DFT results

rev-vdW-DF2 predicts that Rh(110) with one top-layer Rh atom replaced by O (O relaxes off the site) (remark: this method missed its lab check on pure metals) has a substitution energy (O taken from gaseous H2O minus H2, Rh returned to solid Rh) of 1.12 eV and a segregation energy (from the like site 5.2 Å deep, negative if this site is favored) of -2.35 eV.
PBE0-D3(BJ)//ωB97X-D3(BJ) predicts that gaseous MoFCl3 (name: trichlorofluoromolybdenum) (remark: not checked against measurements) has a vertical ionization energy of 9.18 eV, an adiabatic ionization energy of 8.95 eV, a vertical electron affinity of 1.66 eV, an adiabatic electron affinity of 2.55 eV and an anion vertical detachment energy of 3.53 eV.
transition-state theory on rev-vdW-DF2 on r2SCAN+rVV10 geometries gives one N2 molecule in OSG (SiCOH) with one methyl group per three Si atoms (modeled as Si₃₀C₁₀O₅₅H₃₀) (remark: not checked against measurements; the glass is a bond-switching model; uncertain by an order of magnitude or more; a real film may be far more permeable; in some cells what the saddle joins is unconfirmed, or the top is approximate, as no saddle converged, or the barrier is only a lower bound for its path) a log10 of the permeability in mol/(m s Pa) (dilute gas, 25 °C, median over 5 cells) of -23.8, a log10 of the permeability in mol/(m s Pa) (dilute gas, 200 °C, median over 5 cells) of -20.4 and a log10 of the permeability in mol/(m s Pa) (dilute gas, 400 °C, median over 5 cells) of -18.6.
rev-vdW-DF2 gives the cyclic surface species cyclo[C(CC)CCHCHCH] on the mixed aluminum/cobalt-terminated CoAl(110) face a net Bader charge on the adsorbate of -1.88 e, a work function change on adsorption (one adsorbate per 0.91 nm²) of -0.25 eV and a highest harmonic wavenumber of the adsorbate of 3131 cm-1.
r2SCAN + spin-orbit coupling + Boltzmann transport with a constant relaxation time gives Pd₂Tl [Pnma] (r2SCAN structure, axes b < a < c) (remark: the same calculation in r2SCAN missed its lab check on Hall coefficients for a constant mean free path; so anisotropic that a polycrystal's value can lie far from the mean) an ordinary weak-field Hall coefficient at 295 K (negative if electron-like) (field along a) of -0.035 ×10⁻¹⁰ m³/C, an ordinary weak-field Hall coefficient at 295 K (negative if electron-like) (field along b) of -0.965 ×10⁻¹⁰ m³/C, an ordinary weak-field Hall coefficient at 295 K (negative if electron-like) (field along c) of 3.96 ×10⁻¹⁰ m³/C and an ordinary weak-field Hall coefficient at 295 K (negative if electron-like) (averaged over directions) of 0.986 ×10⁻¹⁰ m³/C.
optB88-vdW//rev-vdW-DF2 predicts that MoOCl₄_ads + H_ads → MoOCl₃_ads + HCl_ads on the Si termination of hexagonal MoSi₂(101̄1) (remark: the same calculation in rev-vdW-DF2 missed its lab check; only an estimate, as no saddle converged) has an activation barrier from the separately adsorbed reactants of 1.87 eV.
r2SCAN + spin-orbit coupling + Boltzmann transport with a constant mean free path predicts that C40 NbSi₂ (r2SCAN structure) (remark: not checked against measurements) has a transverse orbital magnetoresistance Δρ/ρ (averaged over three axes, with field times mean free path at 100 T nm) of 0.61 %, a transverse orbital magnetoresistance Δρ/ρ (averaged over three axes, with field times mean free path at 1000 T nm) of 26 %, a longitudinal orbital magnetoresistance Δρ/ρ (averaged over three axes, with field times mean free path at 100 T nm) of 0.46 % and a longitudinal orbital magnetoresistance Δρ/ρ (averaged over three axes, with field times mean free path at 1000 T nm) of 19 %.
r2SCAN ΔSCF gives a Ga atom (with a share of the trapped electrons; neighbours O at 1.92, 1.93, 1.95 and 2.02 Å; nearest metal Zn at 3.07 Å; 1.85 Å from the defect) at an O vacancy (charge 0; the missing O was bonded to 3 In and 1 Ga; nearest metals Ga at 1.8 Å, In at 2.0 Å, In at 2.3 Å, In at 2.6 Å and Ga at 3.6 Å) in InGaZnO₄ (amorphous) (remark: not checked against measurements; a learned potential made the glass; it may ionize in a larger cell) a core-level Ga 2p binding-energy shift (relative to its element's mean in the defect-free film) of -0.22 eV.
PBEsol (partly with r2SCAN force constants) + T-matrix and Boltzmann transport gives substitutional tungsten on the gallium site (W_Ga) in GaN (charge +3, no free-carrier scattering, averaged over directions) (remark: the same calculation in r2SCAN missed its lab check on dopants that give free carriers; the defect's scattering is probably a little low; from a small supercell, whose images affect the defect strongly) a lattice thermal conductivity at 300 K (1e17 defects/cm³) of 224 W/(m K), a lattice thermal conductivity at 300 K (1e18 defects/cm³) of 216 W/(m K), a lattice thermal conductivity at 300 K (1e19 defects/cm³) of 172 W/(m K), a lattice thermal conductivity at 300 K (1e20 defects/cm³) of 83.9 W/(m K) and a lattice thermal conductivity at 300 K (1e21 defects/cm³) of 29.4 W/(m K).
PBE0-D3(BJ)/SMD//B3LYP-D4 with no outer waters and a literature proton hydration energy gives the electrode reaction [AuCl₂(H₂O)₂]⁺ + 2 e⁻ = [AuCl₂]⁻ + 2 H₂O in water (remark: the same calculation in ωB97M-V/SMD missed its lab check; the method's mean absolute error on like measurements is 0.38 V) a standard reduction potential vs SHE of 1.65 V.
B3LYP-D4/C-PCM predicts that the transition state in the aqueous cleavage of the Si-Si bond of Si(SiH3)2(OH)-SiH3 (a cluster model of silicon) by H3PO4 (3 further explicit waters, etchant at 1 mol/L, direct path with no adduct; at this point: Si-O forms, Si-Si breaks and H transfer) has a Si-Si distance (bond to the leaving group) of 3.689 Å, a magnitude of the imaginary frequency of 44 cm-1, a Si-O distance (forming bond) of 1.698 Å and an angle between the forming bond and the bond to the leaving group of 163 degrees.
r2SCAN + spin-orbit coupling + Boltzmann transport with a constant mean free path gives FeSi-type PdGa (r2SCAN structure) (remark: the same calculation in r2SCAN missed its lab check) an ordinary weak-field Hall coefficient at 295 K (negative if electron-like) of 6.14 ×10⁻¹⁰ m³/C.
r2SCAN ΔSCF predicts that a Ga atom (neighbours O at 1.85, 1.85, 1.89 and 1.89 Å; nearest metal Ga at 2.98 Å; 2.15 Å from the defect) at an O vacancy (charge +2; the missing O was bonded to 1 In and 2 Ga; nearest metals Ga at 1.7 Å, Ga at 2.1 Å, In at 2.8 Å, Zn at 3.0 Å and Ga at 3.4 Å) in amorphous indium gallium zinc oxide with an atomic ratio of In:Ga:Zn = 1:4:1 (remark: not checked against measurements; a learned potential made the glass; without the cell's charged background, about 0.2 eV higher per unit of positive charge) has a core-level Ga 2p binding-energy shift (relative to its element's mean in the defect-free film) of 0.69 eV.
harmonic transition-state theory on RPBE//rev-vdW-DF2 predicts that CH₂NH₂* → CH₂* + NH₂* on Si-terminated Mo₃Si(110) has a log10 of the forward rate constant in s⁻¹ (200 °C) of 1.8, a log10 of the forward rate constant in s⁻¹ (300 °C) of 3.9, a log10 of the forward rate constant in s⁻¹ (400 °C) of 5.3 and a log10 of the backward rate constant in s⁻¹ (300 °C, per site at unit coverages) of 1.8.
RPBE gives Si₃N₄ [P6₃/m] (β-Si3N4-type structure, in compression along [0001], other stresses relaxed) a true compressive stress (at 0.8% compressive strain) of 3.87 GPa, a true compressive stress (at 2% compressive strain) of 10.0 GPa, a true compressive stress (at 4% compressive strain) of 21.1 GPa, a true compressive stress (at 6% compressive strain) of 33.2 GPa, a true compressive stress (at 8% compressive strain) of 47.0 GPa and a true compressive stress (at 10% compressive strain) of 61.3 GPa.
r2SCAN+rVV10 predicts that the magnesium interstitial (Mgᵢ) in GeAsSe [Pnna] (remark: this charge state isn't settled) has a distance from the Mg atom to its nearest neighbour, Se (charge +2) of 2.57 Å, a distance from the Mg atom to its nearest neighbour, Se (charge 0) of 2.57 Å and a distance from the Mg atom to its nearest neighbour, Se (charge -2) of 2.58 Å.
HSE06 predicts that a near-interface oxygen vacancy at SiO₂/4H-SiC(11̄00) (4.6 Å into the amorphous SiO2 from interface 2, at a site bonded to 2 Si) (remark: one site in one model; this method missed its lab check; includes rebonding) has a mass-weighted displacement ΔQ between the charge states (+1/0) of 19.1 amu^½ Å.
transition-state theory on rev-vdW-DF2//r2SCAN+rVV10 predicts that the reaction Sb (adatom) + As (top layer) → Sb (top layer) + As (adatom) (an adatom's exchange into the top layer) on clean (110) surface of InAs (1.57 nm² cell) (remark: not checked against measurements; a lower path may exist) has a log10 of the rate constant of crossing the barrier in s⁻¹ (400 °C) of 6.1, a log10 of the rate constant of crossing the barrier in s⁻¹ (550 °C) of 7.2 and a log10 of the rate constant of crossing the barrier in s⁻¹ (700 °C) of 8.0.
HSE06 on r2SCAN+rVV10 geometries gives polar orthorhombic (Pca21) ZrO2 with Sc on 6.25% of the cation sites and compensating vacancies on 1.56% of the O sites ((001) film at 0% biaxial strain, one quasi-random Zr30Sc2O63 cell, uniform polarization reversal through the tetragonal structure) a calculated band gap (at the transition state) of 5.38 eV.
r2SCAN gives an O atom (bonded to 1 In and 2 Ga; 2.75 Å from the defect) at an O vacancy holding one H (charge -1; as H on metal; the missing O was bonded to 4 Ga; nearest metals Ga at 1.7 Å, Ga at 2.0 Å, Ga at 2.2 Å, Ga at 2.2 Å and Ga at 3.3 Å) in amorphous In-Ga oxide (In:Ga = 1:2) (remark: such values missed their lab check; a learned potential made the glass; it may ionize in a larger cell; metals trap two of the electrons, and in HSE06 such forms are almost never as stable as charge +1) a quadrupole coupling C_Q of ¹⁷O of 4.97 MHz and a field-gradient asymmetry η of 0.40.
ωB97M-V//PBE0-D3(BJ) predicts that the gas-phase reaction BCl(NMe2)2 → B(NMe2)2 + Cl (remark: not checked against measurements) has a bond dissociation enthalpy at 298 K of 518.2 kJ/mol, a Gibbs energy of reaction at 298 K and 1 bar of 475 kJ/mol, a Gibbs energy of reaction at 500 K and 1 bar of 445 kJ/mol and a Gibbs energy of reaction at 700 K and 1 bar of 415 kJ/mol.
r2SCAN+rVV10 predicts that SiH2(NHtBu)2 adsorbed on TiN(111), with a full layer of NH in the places of the next N (coverage 0.68 per nm², intact) (remark: an idealized termination) has a net Bader charge on the adsorbate of 0.01 e and a work function change on adsorption of 0.24 eV.
ωB97M-V/SMD//B3LYP-D4 with 12 explicit outer waters plus a DLPNO-CCSD(T) correction found without them gives the reaction [SiF₃(OH)₂]⁻ + H₂O ⇌ [SiF₃(OH)₃]²⁻ + H⁺ in aqueous solution (remark: the same calculation in ωB97M-V/SMD missed its lab check; the method's mean absolute error on like measurements is 1.9 log units) a pKa at 25 °C of 14.1.
ωB97M-V//ωB97X-D3(BJ) gives the gas-phase dissociation iPr-amd → (CH3)2CHNC(CH3)N + iPr (parent molecule: the neutral radical of the N,N'-diisopropylacetamidinato ligand) (remark: not checked against measurements) a bond dissociation energy at 0 K of 3.14 eV.
RPBE + transition-state theory with r2SCAN vibrations gives ZrSi [Cmcm] (0.2 at.% excess Si) (remark: the same calculation in r2SCAN missed its lab check on diffusion in compounds; a lower path may exist) a Arrhenius activation energy at 300 °C of the net-transport (not tracer) diffusivity of whole formula units (along a) of 3.84 eV, a log10 of the net-transport (not tracer) diffusivity of whole formula units in cm²/s at 100 °C (along a) of -54.9, a log10 of the net-transport (not tracer) diffusivity of whole formula units in cm²/s at 300 °C (along a) of -36.9 and a log10 of the net-transport (not tracer) diffusivity of whole formula units in cm²/s at 400 °C (along a) of -31.9.
PBEsol ΔSCF on r2SCAN+rVV10 geometries gives a Xe atom (no bond to the surface) of reacted XeF2 (split into Xe (with no bond to the surface) and 2 × F (on Si)) on Si(100)-(2×1), with one H on each dimer atom (coverage 0.85 per nm²) (remark: its lab check passed, but had no case like this; other products may be lower) a core-level Xe 3d5/2 binding energy (from the vacuum level of the adsorbate-free surface, calibrated to one measured line) of 675.11 eV.
ωB97M-V//ωB97X-D3(BJ) predicts that gaseous AlMe3(NHMe2) (name: (dimethylamine)trimethylaluminium) has a C 2p share of the orbital emptied by vertical ionization of 77 %, a Al 3p share of the orbital emptied by vertical ionization of 9 %, a H 1s share of the orbital emptied by vertical ionization of 6 %, a C 2s share of the orbital emptied by vertical ionization of 6 % and a root-mean-square radius of the orbital emptied by vertical ionization of 1.9 Å.
CCSD(T)//ωB97X-D3(BJ) predicts that the gas-phase dissociative ionization e⁻ + SiMeEt → SiMe + C2H5⁺ + 2 e⁻ (remark: not checked against measurements) has a thermochemical threshold energy at 0 K of 11.08 eV.
scalar-relativistic PBE0 predicts that an isolated pair of neutral Ge and In atoms (lowest electronic state found, relative to the separate atoms) (remark: not checked against measurements; the basis may hold a barely bound electron too tightly) has an interaction energy (0.45 Å apart) of 3224.8 eV.
rev-vdW-DF2 gives the reaction SiFI₃(a) → SiI₃(a) + F(a) on δ-Ni₂Si(100), Ni termination, b < a < c axis convention (remark: this method missed its lab check; only an estimate, as no saddle converged; further bonds break past the saddle) an activation barrier from the adsorbed reactant of 0.43 eV and an energy of the transition state relative to the gas-phase reactant of -1.37 eV.
transition-state theory on r2SCAN+rVV10 gives the reaction OH* + HCOOH → O2CH* + H2O on amorphous Al₂O₃ surface with an OH density of 7.2 nm⁻² (1.11 nm² cell, gas at 10 Pa) (remark: this method missed its lab check on sticking probabilities; one patch of a glass that a learned potential made; the slab has a lower form; with estimated vibrations) a log10 of the reverse rate constant in s⁻¹ (250 °C) of 11.6 and a log10 of the reaction probability per collision (250 °C) of -0.1.
r2SCAN gives a Zn atom (bonded to 4 O; 2.77 Å from the defect) at interstitial H (charge -1; as a hydroxyl; nearest metals Zn at 2.3 Å, Ga at 2.5 Å, Ga at 2.5 Å, Zn at 2.6 Å and Zn at 2.8 Å) in amorphous indium gallium zinc oxide with an atomic ratio of In:Ga:Zn = 2:1:2 (remark: such values missed their lab check; a learned potential made the glass; metals trap two of the electrons, and in HSE06 such forms are almost never as stable as charge +1) a quadrupole coupling C_Q of ⁶⁷Zn of 29.6 MHz and a field-gradient asymmetry η of 0.43.